Calculations on PbSnSe2 (R-3m) with LDA yield a lowest optical phonon at the zone centre (negative if imaginary) of 44.46 cm⁻¹.

With PBEsol, we obtain for CaO6SnTi2 (No. 123) (fixed PbTi2SnO6 cell) a lowest optical phonon at the zone centre (negative if imaginary) of -182.8 cm⁻¹.

With PBEsol, we obtain for CaMoO6Sr2 (No. 225) a lowest optical phonon at the zone centre (negative if imaginary) of -187.9 cm⁻¹, a mean electronic relative permittivity of 4.785, a long-wavelength refractive index (mean over directions) of 2.188 and a birefringence (extraordinary less ordinary index) of 0.000.

With AM05, we obtain for WMo (Cmmm) (+1.6% uniaxial strain along [001], other dimensions held) a lowest optical phonon at the zone centre (negative if imaginary) of 142.5 cm⁻¹.

With LDA, we obtain for InLiOTe (No. 25) a lowest optical phonon at the zone centre (negative if imaginary) of 57.57 cm⁻¹.

With PET-OMat-S (machine-learned potential), we obtain for YGaAl2N4 (P3m1) a lowest optical phonon at the zone centre (negative if imaginary) of 66.75 cm⁻¹.

With PET-MAD-S 1.6 (machine-learned potential), we obtain for Ta4CN2 (I4/mmm) a lowest optical phonon at the zone centre (negative if imaginary) of 21.16 cm⁻¹.

Calculations on Al5GaP5Sb (No. 8) with PET-OMat-S (machine-learned potential) yield a lowest optical phonon at the zone centre (negative if imaginary) of 59.74 cm⁻¹.